Computed values

V5W7 (C2/m)
functional: DFT (r2SCAN)
states at the Fermi level: 0.60 per eV per atom